Relaxed structures from a DFT study of Al(CH3CH(CH2)CH3)3 adsorbed on Al/Sc-terminated Al3Sc(111) precovered with 2.5 (Cp) per nm²

They can include metastable forms and reference structures, such as a clean host or a free molecule. Learned potentials proposed many of the starting structures, and made any amorphous part.

A slab (Al85C37H52Sc28), relaxed in rev-vdW-DF2 with the first 56 atoms held:
202
Lattice="15.3199 0 0 -7.66 13.2674 0 0 0 30" pbc="T T F"
Sc 0 0 6
Al 7.66 0 6
Al 2.736 0.948 6
Al 10.396 0.948 6
Sc 5.471 1.895 6
Al 13.131 1.895 6
Al 0.547 2.843 6
Al 8.207 2.843 6
Al 3.283 3.791 6
Sc 10.943 3.791 6
Al -1.641 4.738 6
Al 6.019 4.738 6
Sc 1.094 5.686 6
Al 8.754 5.686 6
Al -3.83 6.634 6
Al 3.83 6.634 6
Al -1.094 7.581 6
Sc 6.566 7.581 6
Al 1.641 8.529 6
Al 9.301 8.529 6
Sc -3.283 9.477 6
Al 4.377 9.477 6
Al -0.547 10.424 6
Al 7.113 10.424 6
Al -5.471 11.372 6
Sc 2.189 11.372 6
Al -2.736 12.32 6
Al 4.924 12.32 6
Al 6.019 0.316 8.364
Al 13.678 0.316 8.364
Al 1.094 1.264 8.364
Sc 8.754 1.264 8.364
Al 3.83 2.211 8.364
Al 11.49 2.211 8.364
Sc -1.094 3.159 8.364
Al 6.566 3.159 8.364
Al 1.641 4.107 8.364
Al 9.301 4.107 8.364
Sc 4.377 5.054 8.364
Al 12.037 5.054 8.364
Al -0.547 6.002 8.364
Al 7.113 6.002 8.364
Al 2.189 6.95 8.364
Sc 9.848 6.95 8.364
Al -2.736 7.897 8.364
Al 4.924 7.897 8.364
Sc 0 8.845 8.364
Al 7.66 8.845 8.364
Al -4.924 9.793 8.364
Al 2.736 9.793 8.364
Al -2.189 10.74 8.364
Sc 5.471 10.74 8.364
Al 0.547 11.688 8.364
Al 8.207 11.688 8.364
Sc -4.377 12.636 8.364
Al 3.283 12.636 8.364
Sc 12.045 0.622 10.709
Sc 2.192 2.536 10.703
Sc 7.664 4.417 10.699
Al 2.78 5.364 10.746
Sc -2.197 6.317 10.728
Sc 3.28 8.213 10.725
Sc 8.763 10.122 10.695
Al 3.863 11.049 10.749
Sc -1.081 12.008 10.715
Al 4.395 0.653 10.795
Al -0.537 1.572 10.814
Al 7.117 1.583 10.831
Al 9.882 2.536 10.814
Al 4.933 3.465 10.812
Al 12.576 3.478 10.817
Al -0.019 4.39 10.751
Al 10.387 5.362 10.834
Al 5.485 6.341 10.807
Al 0.533 7.303 10.761
Al 8.189 7.274 10.83
Al -4.379 8.238 10.813
Al 6.024 9.143 10.803
Al -1.647 9.164 10.836
Al 1.076 10.081 10.768
Al -3.807 11.043 10.789
Al 6.576 12.013 10.819
Al -6.027 12.969 10.798
Al 1.641 13 10.77
Al 11.411 6.704 13.048
Al -5.412 11.423 13.027
Al -2.782 12.36 13.039
Al 2.773 0.914 13.06
Al 13.178 1.946 13.06
Al 8.306 2.813 13.061
Al 3.275 3.841 13.147
Al -1.534 4.719 13.125
Al 5.966 4.781 13.053
Sc 1.107 5.685 13.052
Al 8.733 5.749 13.127
Al 3.772 6.561 13.106
Al 9.262 8.498 13.13
Al 4.356 9.569 13.108
Al 7.055 10.402 13.054
Sc 2.201 11.375 13.088
Al 4.889 12.273 13.13
Al 0.096 13.255 13.147
Al 10.387 0.936 13.202
Al 0.542 2.894 13.166
Al -1.013 7.573 13.159
Al -0.452 10.407 13.15
Al 1.63 8.53 13.265
Sc 5.509 1.914 13.605
Sc -3.259 9.507 13.628
Sc 7.659 13.252 13.602
Sc 10.997 3.857 13.667
Sc 6.471 7.598 13.744
H -2.908 5.969 15.739
H 3.889 8.103 15.68
H 2.143 11.956 15.702
C 5.845 0.769 15.838
H 7.905 1.606 15.769
C 6.833 1.783 15.757
C 6.177 3.043 15.77
H -1.916 3.513 15.841
C 12.343 3.745 15.822
H 6.667 4.013 15.8
C 11.816 5.061 15.759
C 4.954 7.887 15.778
C -2.08 10.034 15.816
C -3.286 10.783 15.823
H 7.832 10.867 15.816
C 7.742 11.948 15.777
C 6.528 12.688 15.813
C -6.502 12.872 15.822
C 14.519 0.797 15.872
C 0.616 0.916 15.871
C 4.575 1.402 15.914
C 4.778 2.804 15.872
C 10.403 4.971 15.876
H 2.21 5.561 15.905
H 4.978 5.658 15.91
H 9.714 5.809 15.927
C 5.53 6.594 15.897
C -3.838 8.556 15.904
C -2.423 8.654 15.865
C 5.995 8.846 15.908
C -4.372 9.87 15.869
H 5.852 9.922 15.936
H -1.07 10.439 15.873
H -3.368 11.863 15.877
H 5.524 12.274 15.878
H -5.452 12.607 15.89
H -1.605 12.974 15.931
H 13.809 1.607 15.993
H 1.179 1.84 15.981
C 11.258 2.838 15.965
H 4 3.558 15.981
C 10.059 3.602 16.002
H 10.902 7.646 16.019
H -1.714 7.834 15.958
H -5.421 10.135 15.961
H 2.696 10.275 16.016
H 3.616 0.912 16.059
H 11.33 1.76 16.101
C 6.925 6.754 16.087
H 1.443 8.033 16.111
C 7.214 8.145 16.094
H 9.061 3.216 16.179
H -0.183 6.237 16.162
H 7.639 5.955 16.271
H 8.191 8.585 16.28
C 2.56 11.271 16.47
H 1.205 4.287 16.643
H 3.558 11.657 16.74
C 1.617 5.297 16.801
C 0.5 6.316 17.039
C 1.03 7.756 17.108
H 0.176 8.452 17.235
H 8.594 0.01 17.438
H 0.685 10.797 17.399
H 2.308 5.252 17.659
C 1.659 11.226 17.706
H -0.749 4.946 18.202
C 1.401 12.648 18.214
C -0.316 5.956 18.282
H -1.145 6.666 18.436
Al 2.378 8.373 18.432
H 2.348 13.127 18.514
H 4.071 6.509 18.587
H 6.179 7.914 18.793
C 2.278 10.325 18.79
H 3.266 10.735 19.076
H 0.735 12.645 19.09
H 0.317 5.977 19.186
H 5.246 9.383 19.153
C 3.587 7.116 19.377
C 5.706 8.487 19.604
H 1.668 10.407 19.715
H 2.93 6.4 19.912
C 4.663 7.644 20.342
H 6.499 8.83 20.288
H 5.196 6.774 20.773
H 3.542 9.332 21.156
C 4.047 8.419 21.509
H 3.304 7.808 22.046
H 4.816 8.726 22.234

A slab (Al85C37H52Sc28), relaxed in rev-vdW-DF2 with the first 56 atoms held:
202
Lattice="15.3199 0 0 -7.66 13.2674 0 0 0 30" pbc="T T F"
Sc 0 0 6
Al 7.66 0 6
Al 2.736 0.948 6
Al 10.396 0.948 6
Sc 5.471 1.895 6
Al 13.131 1.895 6
Al 0.547 2.843 6
Al 8.207 2.843 6
Al 3.283 3.791 6
Sc 10.943 3.791 6
Al -1.641 4.738 6
Al 6.019 4.738 6
Sc 1.094 5.686 6
Al 8.754 5.686 6
Al -3.83 6.634 6
Al 3.83 6.634 6
Al -1.094 7.581 6
Sc 6.566 7.581 6
Al 1.641 8.529 6
Al 9.301 8.529 6
Sc -3.283 9.477 6
Al 4.377 9.477 6
Al -0.547 10.424 6
Al 7.113 10.424 6
Al -5.471 11.372 6
Sc 2.189 11.372 6
Al -2.736 12.32 6
Al 4.924 12.32 6
Al 6.019 0.316 8.364
Al 13.678 0.316 8.364
Al 1.094 1.264 8.364
Sc 8.754 1.264 8.364
Al 3.83 2.211 8.364
Al 11.49 2.211 8.364
Sc -1.094 3.159 8.364
Al 6.566 3.159 8.364
Al 1.641 4.107 8.364
Al 9.301 4.107 8.364
Sc 4.377 5.054 8.364
Al 12.037 5.054 8.364
Al -0.547 6.002 8.364
Al 7.113 6.002 8.364
Al 2.189 6.95 8.364
Sc 9.848 6.95 8.364
Al -2.736 7.897 8.364
Al 4.924 7.897 8.364
Sc 0 8.845 8.364
Al 7.66 8.845 8.364
Al -4.924 9.793 8.364
Al 2.736 9.793 8.364
Al -2.189 10.74 8.364
Sc 5.471 10.74 8.364
Al 0.547 11.688 8.364
Al 8.207 11.688 8.364
Sc -4.377 12.636 8.364
Al 3.283 12.636 8.364
Sc 12.043 0.622 10.71
Sc 2.191 2.538 10.702
Al -0.021 4.392 10.749
Sc 7.663 4.417 10.697
Al 2.778 5.365 10.747
Sc -2.2 6.317 10.727
Sc 3.278 8.214 10.724
Sc 8.763 10.122 10.695
Al 3.861 11.05 10.75
Sc -1.084 12.008 10.714
Al 4.393 0.655 10.795
Al -0.539 1.573 10.813
Al 7.115 1.583 10.83
Al 9.88 2.535 10.816
Al 4.932 3.467 10.814
Al 12.573 3.479 10.814
Al 10.384 5.363 10.835
Al 5.484 6.341 10.809
Al 0.53 7.305 10.763
Al 8.185 7.274 10.826
Al -4.381 8.239 10.812
Al 6.023 9.144 10.807
Al -1.649 9.164 10.836
Al 1.073 10.081 10.769
Al -3.809 11.044 10.79
Al 6.574 12.013 10.821
Al -6.031 12.971 10.794
Al 1.638 13 10.771
Al 11.406 6.706 13.047
Al -5.424 11.434 13.023
Al -2.786 12.362 13.037
Al 2.768 0.915 13.059
Al 13.172 1.951 13.056
Al 8.299 2.812 13.062
Al 3.272 3.842 13.149
Al -1.538 4.72 13.123
Al 5.966 4.782 13.056
Sc 1.104 5.686 13.054
Al 8.723 5.753 13.128
Al 3.768 6.561 13.107
Al 9.248 8.494 13.126
Al 4.354 9.571 13.107
Al 7.054 10.404 13.062
Sc 2.196 11.375 13.09
Al 4.885 12.273 13.13
Al 0.091 13.256 13.149
Al 10.383 0.936 13.202
Al 0.538 2.898 13.159
Al -1.023 7.576 13.165
Al -0.461 10.407 13.156
Al 1.624 8.53 13.26
Sc 5.503 1.914 13.61
Sc -3.276 9.512 13.621
Sc 7.652 13.26 13.603
Sc 10.989 3.86 13.661
Sc 6.46 7.601 13.759
H -2.969 6.006 15.734
H 3.86 8.1 15.675
H 2.165 11.947 15.699
C 5.821 0.763 15.843
H 7.886 1.585 15.781
C 6.816 1.771 15.768
C 6.168 3.035 15.78
H -1.915 3.576 15.837
C 12.337 3.782 15.816
H 6.664 4.002 15.812
C 11.777 5.084 15.753
H 2.015 5.564 15.838
C 4.925 7.886 15.783
C -4.434 9.895 15.838
C -2.141 10.05 15.827
C -3.343 10.803 15.807
H 7.768 10.898 15.844
C 7.698 11.981 15.793
C 6.498 12.743 15.813
C -6.529 12.885 15.834
C 14.514 0.847 15.859
C 0.613 0.939 15.865
C 4.555 1.404 15.914
C 4.767 2.805 15.875
C 10.368 4.959 15.871
H 4.954 5.657 15.909
H 9.659 5.781 15.923
C 5.504 6.594 15.904
C -3.907 8.579 15.891
C -2.491 8.672 15.877
C 5.962 8.848 15.922
H 5.816 9.924 15.947
H -5.484 10.164 15.91
H -1.13 10.45 15.896
H -3.421 11.884 15.854
H 5.486 12.348 15.877
H -5.484 12.603 15.911
H -1.636 12.967 15.934
H 13.821 1.672 15.968
H 1.193 1.855 15.969
C 11.276 2.848 15.959
H 3.994 3.564 15.981
C 10.058 3.582 15.997
H 10.828 7.671 16
H -1.787 7.85 15.983
H 2.623 10.232 15.989
H 3.592 0.921 16.055
H 11.373 1.773 16.096
C 6.897 6.758 16.105
H 1.354 8.045 16.084
C 7.182 8.15 16.115
H 9.07 3.171 16.175
H -0.348 6.312 16.161
H 7.61 5.96 16.294
H 8.157 8.593 16.307
C 2.559 11.232 16.451
H 0.982 4.316 16.588
C 1.432 5.311 16.745
H 3.586 11.554 16.698
C 0.357 6.365 17.022
C 0.936 7.786 17.084
H 0.108 8.511 17.215
H 0.686 10.853 17.429
H 8.721 0.05 17.459
H 2.145 5.232 17.582
C 1.689 11.231 17.71
H -0.908 5.031 18.21
C 1.517 12.665 18.224
C -0.438 6.025 18.284
Al 2.307 8.347 18.409
H 3.928 6.419 18.546
H -1.237 6.763 18.463
H 2.496 13.096 18.497
H 6.085 7.74 18.81
C 2.291 10.3 18.777
H 3.302 10.665 19.044
H 0.877 12.696 19.118
H 0.219 6.018 19.171
H 5.204 9.235 19.193
C 3.456 7.027 19.343
C 5.623 8.312 19.629
H 1.706 10.403 19.716
H 2.765 6.325 19.853
C 4.537 7.494 20.333
H 6.418 8.608 20.331
H 5.03 6.596 20.755
H 3.468 9.207 21.165
C 3.932 8.268 21.507
H 3.158 7.676 22.018
H 4.7 8.531 22.25

A slab (Al85C37H52Sc28), relaxed in rev-vdW-DF2 with the first 56 atoms held:
202
Lattice="15.3199 0 0 -7.66 13.2674 0 0 0 30" pbc="T T F"
Sc 0 0 6
Al 7.66 0 6
Al 2.736 0.948 6
Al 10.396 0.948 6
Sc 5.471 1.895 6
Al 13.131 1.895 6
Al 0.547 2.843 6
Al 8.207 2.843 6
Al 3.283 3.791 6
Sc 10.943 3.791 6
Al -1.641 4.738 6
Al 6.019 4.738 6
Sc 1.094 5.686 6
Al 8.754 5.686 6
Al -3.83 6.634 6
Al 3.83 6.634 6
Al -1.094 7.581 6
Sc 6.566 7.581 6
Al 1.641 8.529 6
Al 9.301 8.529 6
Sc -3.283 9.477 6
Al 4.377 9.477 6
Al -0.547 10.424 6
Al 7.113 10.424 6
Al -5.471 11.372 6
Sc 2.189 11.372 6
Al -2.736 12.32 6
Al 4.924 12.32 6
Al 6.019 0.316 8.364
Al 13.678 0.316 8.364
Al 1.094 1.264 8.364
Sc 8.754 1.264 8.364
Al 3.83 2.211 8.364
Al 11.49 2.211 8.364
Sc -1.094 3.159 8.364
Al 6.566 3.159 8.364
Al 1.641 4.107 8.364
Al 9.301 4.107 8.364
Sc 4.377 5.054 8.364
Al 12.037 5.054 8.364
Al -0.547 6.002 8.364
Al 7.113 6.002 8.364
Al 2.189 6.95 8.364
Sc 9.848 6.95 8.364
Al -2.736 7.897 8.364
Al 4.924 7.897 8.364
Sc 0 8.845 8.364
Al 7.66 8.845 8.364
Al -4.924 9.793 8.364
Al 2.736 9.793 8.364
Al -2.189 10.74 8.364
Sc 5.471 10.74 8.364
Al 0.547 11.688 8.364
Al 8.207 11.688 8.364
Sc -4.377 12.636 8.364
Al 3.283 12.636 8.364
Al 4.366 0.61 10.746
Sc 12.051 0.622 10.701
Sc 2.181 2.512 10.716
Al 4.9 3.498 10.738
Sc 7.646 4.427 10.719
Sc -2.188 6.335 10.71
Sc 3.287 8.214 10.71
Sc 8.772 10.103 10.722
Sc -1.089 12.019 10.736
Al -0.548 1.574 10.804
Al 7.166 1.586 10.766
Al 9.859 2.563 10.825
Al 12.553 3.496 10.777
Al 0.007 4.46 10.771
Al 2.713 5.361 10.8
Al 10.413 5.352 10.792
Al 5.484 6.325 10.793
Al 0.55 7.264 10.81
Al 8.209 7.269 10.82
Al -4.394 8.189 10.766
Al -1.604 9.169 10.754
Al 6.036 9.157 10.816
Al 1.104 10.14 10.797
Al -3.84 11.109 10.802
Al 3.819 11.057 10.801
Al 6.597 12 10.806
Al -6.025 12.946 10.824
Al 1.655 12.968 10.829
Al 13.098 1.997 13.031
Al 0.488 2.932 13
Al 8.852 5.704 13.036
Al 3.851 6.56 13.013
Al 1.586 8.584 13.045
Al 4.963 12.259 13.039
Al 7.651 0.111 13.119
Al 2.835 0.9 13.118
Al 10.37 1.059 13.095
Sc 5.474 1.886 13.064
Al 3.33 3.753 13.148
Al -1.617 4.705 13.058
Al 5.931 4.653 13.087
Al -1.098 7.655 13.133
Sc -3.267 9.489 13.087
Al 4.425 9.514 13.086
Al -0.574 10.375 13.117
Al 7.084 10.439 13.108
Al 8.196 2.843 13.229
Al -3.848 6.715 13.162
Al 9.374 8.521 13.164
Al -5.41 11.347 13.263
Al -2.731 12.306 13.315
Sc 0.004 0.072 13.528
Sc 6.563 7.519 13.539
Sc 1.114 5.723 13.614
Sc 2.197 11.422 13.562
Sc 10.97 3.862 13.844
H -0.3 2.654 15.55
C -0.186 1.575 15.572
H 7.977 5.432 15.62
C 7.329 6.301 15.619
C 14.072 0.632 15.652
C 1.039 0.874 15.7
H 13.015 0.881 15.689
H 5.344 5.314 15.693
C 5.914 6.239 15.654
C 0.921 11.711 15.705
H -0.149 11.885 15.749
C 1.924 12.716 15.723
H 9.388 0.517 15.761
H 2.025 1.325 15.786
H 4.845 2.093 15.772
C 2.394 5.649 15.811
C 0.329 6.657 15.826
C 1.729 6.901 15.766
C 5.418 7.563 15.806
C 7.715 7.661 15.764
H 2.214 7.871 15.798
C 1.562 10.448 15.8
C 3.186 12.071 15.811
C 6.989 12.615 15.844
C 1.414 4.63 15.885
C 11.861 4.959 15.946
C 0.137 5.255 15.903
H 3.462 5.493 15.885
H -2.754 5.787 15.918
H -0.447 7.416 15.901
H 8.728 8.032 15.878
C 6.535 8.437 15.884
H 1.043 9.502 15.909
C 2.961 10.669 15.861
H 4.149 12.557 15.93
C -6.923 12.763 15.864
H -1.524 13.262 15.935
H 3.578 0.048 16.007
H 1.623 3.573 16.019
H -0.816 4.759 16.044
C 10.451 5.094 15.998
H 9.926 6.043 16.011
H 4.378 7.836 15.952
H -2.161 8.734 15.992
H 3.73 9.915 16.01
H 6.441 11.691 16.012
H 13.158 3.144 16.134
C 12.169 3.578 16.056
C 9.886 3.797 16.126
H 6.498 9.507 16.072
H -6.203 11.98 16.069
C 10.953 2.861 16.162
H 8.831 3.555 16.248
H -1.11 10.117 16.248
H 10.863 1.793 16.331
Al -3.599 10.882 16.423
H 9.15 10.084 16.482
C -2.034 9.645 16.609
C 5.385 1.826 16.704
H 6.357 2.349 16.697
C 5.552 0.306 16.825
H -4.964 8.845 16.758
C -3.461 12.848 16.792
C -5.235 9.884 17.035
H 4.786 2.226 17.541
H -3.997 13.052 17.742
H -1.931 7.082 17.892
H -3.549 7.808 18.023
H 0.156 8.485 18.04
H 7.345 0.433 18.078
C -1.889 9.243 18.112
C -1.307 13.22 18.078
H -1.154 12.134 18.167
C -2.515 7.874 18.39
H 0.054 10.224 18.403
H 7.976 8.698 18.501
H 8.058 11.259 18.458
C -0.427 9.25 18.578
C -5.543 9.926 18.553
H 9.467 7.763 18.746
H -5.721 12.114 18.671
H -2.418 9.981 18.75
H 5.816 0.288 18.981
C 8.959 8.707 18.999
C -6.277 11.209 18.953
H -4.59 9.9 19.116
H -2.525 7.648 19.468
H -0.358 9.025 19.654
H -6.449 11.241 20.039
H 8.786 8.717 20.087

A slab (Al85C37H52Sc28), relaxed in rev-vdW-DF2 with the first 56 atoms held:
202
Lattice="15.3199 0 0 -7.66 13.2674 0 0 0 30" pbc="T T F"
Sc 0 0 6
Al 7.66 0 6
Al 2.736 0.948 6
Al 10.396 0.948 6
Sc 5.471 1.895 6
Al 13.131 1.895 6
Al 0.547 2.843 6
Al 8.207 2.843 6
Al 3.283 3.791 6
Sc 10.943 3.791 6
Al -1.641 4.738 6
Al 6.019 4.738 6
Sc 1.094 5.686 6
Al 8.754 5.686 6
Al -3.83 6.634 6
Al 3.83 6.634 6
Al -1.094 7.581 6
Sc 6.566 7.581 6
Al 1.641 8.529 6
Al 9.301 8.529 6
Sc -3.283 9.477 6
Al 4.377 9.477 6
Al -0.547 10.424 6
Al 7.113 10.424 6
Al -5.471 11.372 6
Sc 2.189 11.372 6
Al -2.736 12.32 6
Al 4.924 12.32 6
Al 6.019 0.316 8.364
Al 13.678 0.316 8.364
Al 1.094 1.264 8.364
Sc 8.754 1.264 8.364
Al 3.83 2.211 8.364
Al 11.49 2.211 8.364
Sc -1.094 3.159 8.364
Al 6.566 3.159 8.364
Al 1.641 4.107 8.364
Al 9.301 4.107 8.364
Sc 4.377 5.054 8.364
Al 12.037 5.054 8.364
Al -0.547 6.002 8.364
Al 7.113 6.002 8.364
Al 2.189 6.95 8.364
Sc 9.848 6.95 8.364
Al -2.736 7.897 8.364
Al 4.924 7.897 8.364
Sc 0 8.845 8.364
Al 7.66 8.845 8.364
Al -4.924 9.793 8.364
Al 2.736 9.793 8.364
Al -2.189 10.74 8.364
Sc 5.471 10.74 8.364
Al 0.547 11.688 8.364
Al 8.207 11.688 8.364
Sc -4.377 12.636 8.364
Al 3.283 12.636 8.364
Sc 12.038 0.629 10.709
Sc 2.181 2.531 10.713
Sc 7.666 4.419 10.703
Al 2.781 5.358 10.748
Sc -2.196 6.327 10.722
Al 0.543 7.298 10.748
Sc 3.289 8.212 10.728
Sc 8.762 10.119 10.683
Sc -1.086 12.002 10.718
Al 4.396 0.651 10.79
Al -0.548 1.573 10.815
Al 7.102 1.577 10.812
Al 9.871 2.536 10.813
Al 4.93 3.462 10.82
Al 12.57 3.488 10.815
Al -0.035 4.399 10.751
Al 10.39 5.363 10.821
Al 5.485 6.33 10.825
Al 8.186 7.283 10.818
Al -4.381 8.23 10.821
Al -1.644 9.165 10.831
Al 6.031 9.157 10.823
Al 1.083 10.081 10.761
Al -3.817 11.038 10.792
Al 3.872 11.056 10.751
Al 6.575 12.018 10.826
Al -6.029 12.959 10.806
Al 1.638 12.991 10.758
Al 2.792 0.903 13.042
Al 8.242 2.778 13.037
Sc 1.1 5.686 13.044
Al -2.799 12.328 13.037
Al 13.153 1.967 13.06
Al 0.508 2.938 13.118
Al 5.966 4.746 13.085
Al 8.725 5.776 13.099
Al 3.767 6.548 13.102
Al 11.406 6.662 13.055
Al -0.993 7.57 13.129
Al 9.267 8.511 13.124
Al 4.369 9.584 13.094
Al -0.437 10.405 13.137
Al 7.082 10.454 13.092
Al -5.431 11.402 13.059
Sc 2.212 11.371 13.084
Al 0.098 13.243 13.143
Al 10.366 0.912 13.158
Al 3.275 3.826 13.172
Al -1.587 4.742 13.177
Al 4.914 12.297 13.167
Al 1.636 8.526 13.255
Sc 0.026 0.05 13.622
Sc 5.5 1.871 13.65
Sc -3.235 9.473 13.605
Sc 10.923 3.813 13.651
Sc 6.464 7.604 13.707
H 3.833 7.937 15.636
C 4.911 7.806 15.737
H 2.17 11.907 15.665
C 5.935 0.622 15.818
C 1.071 0.945 15.759
C -0.289 1.347 15.78
H 1.917 1.628 15.769
C 6.821 1.729 15.815
H 7.904 1.658 15.839
H -0.622 2.382 15.8
C 9.64 3.756 15.833
C 10.387 4.961 15.839
H -1.499 7.795 15.834
C -2.251 8.58 15.778
C 5.875 8.845 15.849
C -1.99 9.98 15.771
H -1.004 10.44 15.824
C -3.237 10.656 15.846
C 14.224 0.182 15.884
C 4.61 1.125 15.909
C 10.556 2.671 15.898
C 6.045 2.915 15.89
C 11.865 3.211 15.937
H 8.559 3.693 15.877
C 11.768 4.629 15.895
H 5.101 5.592 15.903
H 9.956 5.957 15.87
C 5.586 6.564 15.877
C -3.655 8.399 15.86
C -4.267 9.68 15.892
H 5.644 9.908 15.856
H 2.781 10.239 15.945
H -3.375 11.727 15.942
H -5.657 12.183 15.949
C 7.436 12.326 15.941
C -6.55 12.796 15.864
H -1.422 12.846 15.853
H 13.141 0.155 15.989
H 3.71 0.527 16.011
H 10.301 1.617 15.99
C 4.674 2.541 15.951
H 6.432 3.926 15.982
H -2.722 5.327 15.988
H 2.357 5.421 15.973
H -4.164 7.45 15.972
C 7.145 8.245 16.046
H -5.328 9.878 16.017
H 12.777 2.64 16.064
H 3.833 3.218 16.086
H -0.041 6.126 16.127
C 6.965 6.834 16.064
H 1.555 7.928 16.077
H 7.139 11.293 16.094
H 8.081 8.768 16.221
H 7.74 6.096 16.256
C 2.629 11.226 16.413
H 1.311 4.176 16.7
H 3.625 11.639 16.655
C 1.729 5.185 16.851
C 0.615 6.221 17.025
C 1.151 7.66 17.08
H 0.299 8.359 17.206
H 0.79 10.691 17.378
H 0.968 13.173 17.448
H 2.384 5.15 17.737
C 1.76 11.141 17.669
H -0.674 4.883 18.183
C -0.245 5.896 18.248
C 1.475 12.549 18.203
H -1.077 6.611 18.354
Al 2.514 8.286 18.385
H 2.415 13.052 18.485
H 4.188 6.409 18.583
C 2.427 10.242 18.726
H 6.3 7.816 18.78
H 3.422 10.656 18.975
H 5.373 9.291 19.128
H 0.833 12.516 19.095
H 0.358 5.942 19.171
C 3.703 7.032 19.359
C 5.827 8.396 19.587
H 1.853 10.32 19.674
H 3.035 6.331 19.9
C 4.776 7.564 20.325
H 6.619 8.739 20.27
H 5.302 6.696 20.768
H 3.661 9.267 21.118
C 4.158 8.353 21.482
H 3.407 7.752 22.018
H 4.924 8.662 22.21
